First-principles data

[mBEEF] CdSe [Fm-3m], Bi substituting for Cd, 1 in 16 (remark: doubtful): energy of substitution = 0.31 eV
[r2SCAN] tetragonal SrMgIn3 [I-4m2], Ag on the In site (Ag_In) (5-fold site), 1 in every 15 substituted: energy of substitution = 0.15 eV
[PBEsol] orthorhombic Cu2GeSe3 [Imm2], Bi substituting for Se (next to 3 Cu and 1 Ge), 1 in 15 (remark: doubtful: it relaxed to a cell whose proportions differ from the given one's by over 8%): energy of substitution = 1.57 eV
[vdW-DF2] monoclinic Bi3SbSe3 [P21/m], Mg on the Bi site (Mg_Bi) (next to 1 Sb and 5 Se), 1 in every 12 substituted (remark: doubtful: it includes the strain energy of another functional's geometry): energy of substitution = -1.19 eV
[r2SCAN] tetragonal Cu2HgI4 [P-42m], Al on the Hg site (Al_Hg), 1 in every 4 substituted: energy of substitution = -0.11 eV
[PBEsol] MnAl [Pm-3m], In substituting for Mn, 1 in 16: energy of substitution = 1.96 eV
[r2SCAN] tetragonal AgHg2InTe4 [I-42m], Sb on the Te site (Sb_Te), 1 in every 16 substituted: energy of substitution = 1.00 eV
[PBEsol] stannite Cu2ZnGeS4 [I-42m], Pt on the Ge site (Pt_Ge), 1 in every 4 substituted: energy of substitution = 1.69 eV
[HSE06] Sc4ZnS2 [P21/m], N substituting for S, 1 in 8 (remark: doubtful: it includes the strain energy of another functional's geometry): energy of substitution = 0.38 eV
[MACE-MPA-0 (machine-learned potential)] andalusite (Al2SiO5), Pb on the Al site (Pb_Al) (5-fold site), 1 in every 8 substituted: energy of substitution = 7.44 eV
[HSE06] Ba2Pt5Ga4 [Fmmm], Al substituting for Ga, 1 in 12: energy of substitution = -0.32 eV
[r2SCAN] cubic Lu3Au3Sb4 [I-43d], As on the Sb site (As_Sb), 1 in every 16 substituted: energy of substitution = 0.00 eV
[PET-OMat-S (machine-learned potential)] MgZnSe2 [Pmc21], Cl substituting for Se (site 2 of 2), 1 in 16: energy of substitution = 0.13 eV
[HSE06] orthorhombic Cu2CdSnS2Se2 [Fmm2], As on the Se site (As_Se), 1 in every 8 substituted: energy of substitution = 1.52 eV
[PET-OMAD-S (machine-learned potential)] rhombohedral HfZr3WC5 [R3m], Nb on the Hf site (Nb_Hf), 1 in every 4 substituted (remark: doubtful: the cells may differ in a second way, such as a distortion that only some of them made, so their differences needn't come from the stated change): energy of substitution = 0.65 eV
[r2SCAN+SOC] tetragonal Nb4O5 [P42/nmc], Bi on the Nb site (Bi_Nb), 1 in every 16 substituted (remark: doubtful: it includes the strain energy of another functional's geometry): energy of substitution = 5.29 eV
[HSE06] monoclinic La3PdCu3 [C2], Ba on the La site (Ba_La) (12-fold site), 1 in every 15 substituted: energy of substitution = 0.81 eV
[PET-OMat-S (machine-learned potential)] monoclinic YPd6Cu6 [C2/m], Au on the Pd site (Au_Pd) (site 3 of 3), 1 in every 12 substituted: energy of substitution = 0.04 eV
[BEEF-vdW] AlB2 [P6/mmm], O substituting for B, 1 in 36 (remark: doubtful: it includes the strain energy of another functional's geometry): energy of substitution = -0.01 eV
[PBEsol] L12 TiAl3 [Pm-3m], Ag substituting for Ti, 1 in 8: energy of substitution = 1.89 eV
[r2SCAN+SOC] tetragonal Sc4Ge2Sb [I-42d], Bi on the Sb site (Bi_Sb), 1 in every 4 substituted (remark: doubtful: it includes the strain energy of another functional's geometry): energy of substitution = 0.78 eV
[SevenNet-l3i5 (machine-learned potential)] MoAl5 [C2/c], Au substituting for Al (next to 10 Al and 2 Mo), 1 in 30: energy of substitution = -0.08 eV
[SCAN+rVV10] monoclinic UCo3 [C2/m], Rh on the Co site (Rh_Co) (site 1 of 3), 1 in every 27 substituted (remark: doubtful: it includes the strain energy of another functional's geometry): energy of substitution = -0.23 eV
[MACE-MPA-0 (machine-learned potential)] quadruple perovskite LaRu4Cu3O12, S on the O site (S_O), 1 in every 24 substituted: energy of substitution = 2.12 eV